PBEsol on r²SCAN geometries predicts that Cu migration by the vacancy mechanism in ZrSi2 (Cmcm) (on Si's site, paired with a vacancy of Si, axes c < a < b) (remark: not checked against measurements; activation energies built on it missed their lab check) has a migration energy along [001] of 1.20 eV, an upper bound on the migration barrier within the (010) plane of 1.26 eV, an upper bound on the migration barrier for three-dimensional diffusion of 1.92 eV and a maximum saddle-point energy of the dopant-moving jumps, with the lowest dopant–vacancy pair as zero of 1.20 eV.

r²SCAN gives the Hf–S complex (Hf_{Si}–S_{O}) in low quartz (SiO₂) (in the q = 0 charge state) a q_Bader(O) averaged over 2 atoms 2.4 Å from the defect center of -1.44 e, a QTAIM charge of a single O atom 2.7 Å away from the defect centre of -1.43 e, a QTAIM charge of a single Si atom 2.7 Å away from the defect centre of 3.12 e, a QTAIM charge of a single O atom 3.2 Å away from the defect centre of -1.62 e, a QTAIM charge of a single O atom 3.3 Å away from the defect centre of -1.62 e and a QTAIM charge of a single Si atom 3.3 Å away from the defect centre of 3.22 e.

r²SCAN+rVV10 gives the reaction N-H* + Mg(EtCp)2 → N-Mg(EtCp)* + EtCpH (first ligand exchange) on (0001) face of β-Si₃N₄ bearing 6.0 NH₂ and 6.0 NH per 100 Å² (slab area 1.50 nm² per cell) a theoretical band gap of the thin slab after the reaction step (surface states included, any gas-phase product removed) of 3.82 eV.

rev-vdW-DF2 gives the band of the symmetric Si-C stretch of CH3 bonded to Si (one mode per cell) at the reacting site after the step O-H* + SiMe3(NMe2) → O-SiMe3* + HNMe2 on TiN(111) with one monolayer of O continuing the lattice at the next N sites, every third O carrying H (supercell cross-section 0.9 nm²) (remark: not checked against measurements; an idealized termination; the product may have lower forms) an out-of-plane IR intensity per cell of 2.9 km/mol.

r²SCAN on HSE06 geometries predicts that the C–Sn complex (C_{O}–Sn_{Hf}) in monoclinic HfO₂ (P2₁/c, #14) (charge -1, spin 1/2, on the O site with 4 Hf at a mean 2.20 Å, about C1 symmetry, nucleus: Hf with 6 O at 2.06 to 2.27 Å and 1 C at 2.28 Å, 2.28 Å from the atom with the most spin) (remark: this charge is never the stable one; the isotropic part lacks core polarization) has an isotropic component of the ¹⁷⁷Hf hyperfine tensor of -18.1 MHz and a ¹⁷⁷Hf anisotropic hyperfine parameter b (A∥ = a + 2b) of -0.82 MHz.

r²SCAN gives dissolved V in WSi2 (I4/mmm) (rich limits set by the pure elements or spontaneous vacancies, ignoring other compounds) (remark: not checked against measurements; may not be converged with the cell's size; this route is in doubt) a W-rich equilibrium activation enthalpy of interstitial diffusion, with its most stable site as the zero of energy of 8.02 eV and a Si-rich equilibrium activation enthalpy of interstitial diffusion, with its most stable site as the zero of energy of 8.96 eV.

ωB97X-D3(BJ) predicts that gaseous Pt(SiH2Cl)(CH3)2Cl(CO) has a μ of 3.89 D.

r²SCAN on r²SCAN+rVV10 geometries predicts that a C atom (in C2H6Al; bonded to 3 H and Al; one of 2 alike) of the adsorbed product of the step AlMe3 → AlMe2* + Me* on clean (111) surface of silver (at a coverage of 0.87/nm²) (remark: the product may have lower forms) has a ground-state QTAIM charge of C of -0.73 e, a Bader charge on core-ionised C, counting the hole's positive charge of -1.38 e and a ΔN_Bader of the adsorbate (core-hole state minus ground state, overestimates charge transfer) of 0.58.

optB88-vdW on rev-vdW-DF2 geometries predicts that an ordered monolayer of the phosphonic acid C6H6F9O3P (R-PO(OH)2 → RPO3H* + ½ H2, R = 1H,1H,2H,2H-perfluorohexyl) on bare Rh(111) (2.3 molecules per nm², 1 per cell) (remark: not checked against measurements; noisy by about 0.05 eV) has a bare-surface work function Φ0 of 5.46 eV.

r²SCAN+rVV10 gives Zn/Hf co-substituted Al₀.₇₅Sc₀.₂₅N in the layered hexagonal phase, kept flat, with cation-site fractions of 2.08% and 2.08%, respectively (relaxed lattice parameters and positions (zero stress), one Al₃₄Sc₁₂HfZnN₄₈ SQS, no configurational averaging) (remark: not checked against measurements) a ΔE relative to wurtzite of 110.3 meV per formula unit.

r²SCAN+rVV10//rev-vdW-DF2 predicts that the Ir(acac)(CO)₂ adsorbate on iridium (111) with an Zn precoverage of 15.5 per nm² (1.61 nm² cell, acac: acetylacetonate) (remark: the same calculation in rev-vdW-DF2 missed its lab check on clean surfaces) has a surface binding energy of the adsorbate, Eb (negative if bound) of -1.14 eV.

r²SCAN molecular dynamics predicts that the recoil ejection of SiHBr2 from the surface of initially bare Si(100), with buckled dimers (p(2×2)), then modified (added HBr: 6.8 per nm²) (kick along the outward normal to the group SiHBr2 as a whole, which has 1 Si-Si bond to the surface and whose Si lies 1.29 Å below the highest atom, 1.18 nm² cell at 0 K, one trajectory after a recoil of 3.642 eV) has a potential energy gain after 27.19 fs of 0.37 eV, a potential energy gain after 57.99 fs of 1.08 eV, a potential energy gain after 95.39 fs of 2.01 eV, a potential energy gain after 148.19 fs of 2.99 eV and a potential energy gain after 297.79 fs of 3.04 eV.

r²SCAN ΔSCF on HSE06 geometries gives an O atom (bonded to 2 Si at 1.61 Å with an angle of 173°; 3.1 Å from the defect's centre; 2.5 Å into the amorphous SiO2 from the interface at the Ga face (0001) of GaN) at a Ga dangling bond (backed by three N) with added F (charge 0; at the interface at the Ga face (0001) of GaN) in a stack of SiO2 on the polar faces of GaN (remark: atoms' shifts narrowly missed their lab check; one small model of the interface) an O 1s binding energy shift with respect to the same atom without the defect of -0.15 eV.

B3LYP-D4/C-PCM gives the second intermediate species in hydrolytic Si–N bond scission aided by H₃PO₄ in SiF₃-NHSiF₃ (a molecular model of silicon nitride) in aqueous medium (3 further explicit waters, etchant at 1 mol/L, associative path; at this point: adduct) a distance between the central Si and the leaving N of 1.834 angstrom.

r²SCAN+rVV10 predicts that an antiparallel bilayer of H-WTe2 on HfS2 with its upper layer shifted 7/12 of the cell's long diagonal from AbC CbC stacking (sites lettered from the bottom, anions in capitals, strained to a common lattice, AbC AcA is at 1/3) (remark: not checked against measurements; rough, as the gap is nearly or fully closed) has an energy relative to AbC AcA stacking of 29.51 meV per unit cell, a vdW gap d_vdW (atomic plane to atomic plane) of 3.444 angstrom and a potential step ΔV (upper minus lower vacuum) of 272.7 mV.

r²SCAN gives titanium at the coincidence-lattice interface of rhodium (111) with the nitrogen-terminated (0001) face of WC-type TaN (on the most open Rh position, 1 solute per 1.00 nm², 16:13 surface-cell ratio, 13.9° in-plane rotation, TaN under 1.5% and 1.5% strain) (remark: not checked against measurements; an idealized interface, with no sites tried inside the TaN) a segregation energy relative to a substitutional site in bulk Rh (negative = favorable segregation) of -0.11 eV.

r²SCAN+rVV10 gives polar o-ZrO₂ co-doped on the cation sublattice with La (6.25%) and Ta (6.25%) (uniform switching through the tetragonal structure, (001) film, ε_biax = -2%, one quasirandom Zr₂₈La₂Ta₂O₆₄ cell) (remark: not checked against measurements) an activation barrier for ferroelectric switching of 29.5 meV per formula unit, an energy difference between the reversed and initial states at fixed dopant positions of -7.1 meV per formula unit and a switched charge density along c divided by two (Ps) of 57.2 μC/cm2.

RPBE on r²SCAN geometries predicts that Zn_Ta in a-Ni₅₀Ta₅₀ (site average) (remark: the same calculation in r2SCAN missed its lab check; a learned potential made the glass; only 2 sites gave a value; sites were chosen for an easy hop of the host's atom) has a vacancy-assisted diffusion activation energy measured from the Ta self-diffusion value (difference of migration barriers, less the binding to the vacancy) of 0.00 eV.

r²SCAN+rVV10 on rescaled rev-vdW-DF2 geometries predicts that iridium incorporated at one Si lattice site 2.5 Å beneath the Si-terminated (112) surface of MoSi₂ (tetragonal) (remark: the same calculation in rev-vdW-DF2 missed its lab check on pure metals) has an Ir_Si defect formation energy with chemical potentials from solid Ir and solid Si of 1.96 eV and an energy change on moving the impurity to this site from an equivalent site 4.4 Å below the surface of -0.95 eV.

r²SCAN+rVV10 gives a wurtzite AlN(0001) capacitor with Ru(0001) electrodes under short-circuit boundary conditions (8 cation planes thick, hcp Ru strained to fit the film, abrupt single-domain model, with 1/3 N added for each outermost cation at its top interface, polarized toward the top interface, at the interface that the polarization points away from) (remark: not checked against measurements) a d(outermost film cations–first electrode plane) of 2.64 angstrom, a first-layer buckling of the electrode of 0.07 angstrom, a σ_Bader (electrode half next to the interface) of 2.94 e/nm², a mean Bader charge on the outermost nitrogen atoms of the film of -2.08 e and a z(outermost N) − z(outermost cations) in the film (z pointing outward) of 0.58 angstrom.

r²SCAN predicts that the F–H complex (F_{O}–Hᵢ) in α-BeO (charge 0, Cs symmetry, atom: the defect's H, with 2 Be as neighbours) has an Einstein frequency along the stiffest axis (all other atoms fixed) of 2401 cm^-1, a second-highest vibrational wavenumber from the single-atom partial Hessian (all other atoms frozen) of 1335 cm^-1 and a ν̃_E (softest axis, all other atoms fixed) of 1203 cm^-1.

r²SCAN predicts that VSi2 (P6222) (C40 structure, in tension along [0001], other stresses relaxed) (remark: run without spin, though a magnetic state lies lower at the highest stress) has a deformation energy ΔE at 15% strain in tension of 254.8 meV/atom, a deformation energy ΔE at 17.5% strain in tension of 323.8 meV/atom, a deformation energy ΔE at 20% strain in tension of 394.0 meV/atom, a deformation energy ΔE at 22.5% strain in tension of 463.8 meV/atom and a deformation energy ΔE at 25% strain in tension of 531.7 meV/atom.

RPBE-D3//r²SCAN+rVV10 gives EtSH adsorbed on hydroxylated α-Al2O3(0001), with 5.1 terminal OH and 5.1 bridging OH per nm² (molecularly adsorbed at 0.73 per nm²) (remark: not checked against measurements) an adsorption energy, negative when adsorption is favourable of -0.61 eV.

ωB97M(2) with measured sublimation enthalpies and rev-vdW-DF2's formation energy of the solid gives the reaction 5 Ti(CH3)2Cp2(g) + 3 SiH3CH3(g) → Ti5Si3(s) + 10 CpH(g) + 13/2 C2H4(g) + 6 H2(g) (remark: the same calculation in ωB97M-V missed its lab check) a reaction enthalpy at 298 K of 10.00 eV.

HSE06 on r²SCAN geometries gives an O atom (of a hydroxyl; neighbours Ga at 1.88 Å (which has 4 O), Zn at 1.94 Å (4 O); H at 0.981 Å; 0.98 Å from the defect) at interstitial H (charge +1; as a hydroxyl; nearest metals Zn at 2.3 Å, Zn at 2.3 Å, Ga at 2.4 Å, Zn at 2.5 Å and Ga at 3.0 Å) in amorphous gallium zinc oxide with an atomic Ga:Zn ratio of 1:1 (remark: such values missed their lab check; a learned potential made the glass) a C_Q (e²qQ/h) of ¹⁷O of 6.58 MHz and an asymmetry ηQ of the quadrupole coupling tensor of 0.73.

PBEsol ΔSCF on r²SCAN+rVV10 geometries predicts that an F atom (bonded to Mo, and to Ga of the surface; F-Mo 2.10 Å, F-surface Ga 1.95 Å) of intact adsorbed MoF6 on bare GaN(10-10) (coverage 1.01 per nm²) (remark: not checked against measurements) has a F 1s binding energy minus that of F bonded to Mo in gaseous MoF₆ of -2.90 eV.

ωB97M-V//ωB97X-D3(BJ) predicts that the gas-phase transfer of the allyl ligand from CpNi(allyl) to SiCl₄, yielding CpNiCl and SiCl₃CH₂CHCH₂ (remark: not checked against measurements) has an enthalpy barrier at 298 K with respect to the free reactants on the triplet potential energy surface of 112.6 kJ mol⁻¹.

GGA-PBEsol gives rutile TiO2 with 1 Lu for Ti and 1 Ta for Ti in 16 formula units (lowest arrangement found, stress-free, space group Cm, the ideal rutile cell's axes a ≤ b) (remark: the same calculation in r2SCAN+rVV10 missed its lab check; the rutile cell can't hold a distortion that may lower it; functionals disagree on how polar it is; undoped rutile TiO2 comes out much too soft) a soft-mode frequency along the a axis of 42 cm^-1, a b-axis soft-mode frequency of 42 cm^-1, a polar soft-mode frequency ωSM along c of 73 cm^-1, a soft-mode share of the a-axis lattice permittivity of 0.20, a Δε_soft/ε_ion along b of 0.20 and a soft-mode fraction of the ionic dielectric tensor component ε_ion,cc of 0.12.

r²SCAN gives an O atom (bonded to 2 Ga and 1 Zn; 3.61 Å from the defect) at interstitial H (charge -1; as a hydroxyl; nearest metals Zn at 2.5 Å, Ga at 2.5 Å, Ga at 2.6 Å, Ga at 2.6 Å and Ga at 2.8 Å) in amorphous gallium zinc oxide with an atomic Ga:Zn ratio of 5:1 (remark: not checked against measurements; a learned potential made the glass; metals trap two of the electrons; without the cell's charged background, about 0.2 eV higher per unit of positive charge; with the core hole its sign may differ) a ΔEB(O 1s, initial state) with respect to the pristine-film O average of -0.07 eV and an O 1s binding energy shift in the initial-state approximation, relative to the same atom without the defect of -0.03 eV.

ωB97X-D3(BJ) predicts that the gas-phase conversion of MoCl₅ to Mo(PH₂)Cl₄ via protonolysis by PH₃ with release of HCl has a length of the newly formed Mo–P bond in the first product of 2.35 angstrom, a MBO of the newly formed Mo–P bond in product 1 of 1.25, a net atomic charge of Mo in the first product by Hirshfeld partitioning of 0.56 e, a r(H–Cl) for the bond formed in the second product of 1.28 angstrom and a H-Cl Mayer BO (bond formed, product 2) of 0.99.

rev-vdW-DF2 gives the band of the O-C stretch of CH2 bonded to two Mo and O (one mode per cell) at the reacting site after the step OMe* → H2C=O* + H* (earlier: OMe is adsorbed alone) on clean (110) surface of molybdenum (supercell cross-section 1.1 nm²) (remark: such values missed their lab check in r2SCAN+rVV10; the product may have lower forms) an ω_harm of 844 cm^-1.

r²SCAN+rVV10 on rescaled rev-vdW-DF2 geometries gives inward diffusion of S at the Al/Ru-terminated RuAl(110) surface (1.3 S atoms/nm², from its most stable site up to 2.15 Å deep to that 2.15 to 4.3 Å deep) (remark: not checked against measurements; the slab may have a lower magnetic state; metastable, as a structure with a displaced host atom lies over 1 eV lower; the saddle leads to a state with a displaced host atom; not the effective barrier, as the route passes a lower minimum that would trap the atom) an energy of the saddle point relative to the starting site, without zero-point energy of 0.14 eV.